Compound, Space group, Theory, Remark, Li2PbGeS3Se–Li2PbGeTe3Se mixing energy (Cm endmembers as reference) [meV per atom]
Li2PbGeTeS2Se, "Cm, #8", MS2, doubtful: it includes the strain energy of another functional's geometry, 16.93